r2SCAN run on ZnTi₄Si₇ (I4̄m2) finished: Bader partial charge averaged over Ti sites = 1.27 e, Bader partial charge averaged over Zn sites = -0.13 e, Bader partial charge averaged over Si sites = -0.70 e
r2SCAN run on Sc3NbSn2C2 (P3m1) finished: Bader partial charge averaged over Sc sites = 1.61 e, Bader partial charge averaged over Nb sites = 1.32 e, Bader partial charge averaged over Sn sites = -0.94 e, Bader partial charge averaged over C sites = -2.14 e
r2SCAN run on CeCo5P3 (Pnma) finished: Bader partial charge averaged over Ce sites = 1.49 e, Bader partial charge averaged over Co sites = 0.13 e, Bader partial charge averaged over P sites = -0.71 e
r2SCAN run on Gd₄O₇BCl (P2₁/c) finished: Bader partial charge averaged over Gd sites = 2.16 e, Bader partial charge averaged over B sites = 2.41 e, Bader partial charge averaged over O sites = -1.47 e, Bader partial charge averaged over Cl sites = -0.80 e
r2SCAN+rVV10 run on Ac₃LaCs₄Se₈ (R3̄m) finished: Bader partial charge averaged over Cs sites = 0.78 e, Bader partial charge averaged over La sites = 1.88 e, Bader partial charge averaged over Ac sites = 2.01 e, Bader partial charge averaged over Se sites = -1.38 e
r2SCAN run on Al₃NiMg (P2₁/m) finished: Bader partial charge averaged over Mg sites = 1.51 e, Bader partial charge averaged over Ni sites = -3.90 e, Bader partial charge averaged over Al sites = 0.80 e
r2SCAN run on Pd₉VY₂ (P4/mmm) finished: Bader partial charge averaged over Y sites = 1.73 e, Bader partial charge averaged over V sites = 1.28 e, Bader partial charge averaged over Pd sites = -0.53 e
r2SCAN+rVV10 run on AgLaCaTe₃ (P2₁/m) finished: Bader partial charge averaged over Ag sites = 0.00 e, Bader partial charge averaged over Ca sites = 1.50 e, Bader partial charge averaged over La sites = 1.72 e, Bader partial charge averaged over Te sites = -1.07 e
r2SCAN run on SnPdNiZr (F4̄3m) finished: Bader partial charge averaged over Zr sites = 1.60 e, Bader partial charge averaged over Ni sites = -0.63 e, Bader partial charge averaged over Pd sites = -0.99 e, Bader partial charge averaged over Sn sites = 0.01 e
r2SCAN run on IrCoSi (P4/nmm) finished: Bader partial charge averaged over Co sites = -0.02 e, Bader partial charge averaged over Ir sites = -0.86 e, Bader partial charge averaged over Si sites = 0.88 e
r2SCAN run on Ga₃AgCa₃Ge₂ (P6̄2m) finished: Bader partial charge averaged over Ca sites = 1.35 e, Bader partial charge averaged over Ag sites = -0.83 e, Bader partial charge averaged over Ga sites = -0.19 e, Bader partial charge averaged over Ge sites = -1.33 e
r2SCAN+rVV10 run on C₁₀H₈F₂O₂ (P1̄) finished: Bader partial charge averaged over C sites = 0.31 e, Bader partial charge averaged over H sites = 0.08 e, Bader partial charge averaged over O sites = -1.19 e, Bader partial charge averaged over F sites = -0.69 e
r2SCAN run on Ga₄Rh₅Sc (P4/mmm) finished: Bader partial charge averaged over Sc sites = 1.55 e, Bader partial charge averaged over Rh sites = -0.81 e, Bader partial charge averaged over Ga sites = 0.63 e
r2SCAN run on ZnPd₆La₂ (P3̄m1) finished: Bader partial charge averaged over La sites = 1.57 e, Bader partial charge averaged over Pd sites = -0.57 e, Bader partial charge averaged over Zn sites = 0.27 e
r2SCAN run on Co₂TaTi (Fm3̄m) finished: Bader partial charge averaged over Ti sites = 1.36 e, Bader partial charge averaged over Ta sites = 0.76 e, Bader partial charge averaged over Co sites = -1.06 e
r2SCAN+rVV10 run on Ac₂SrS₄ (I4̄2d) finished: Bader partial charge averaged over Sr sites = 1.52 e, Bader partial charge averaged over Ac sites = 2.05 e, Bader partial charge averaged over S sites = -1.41 e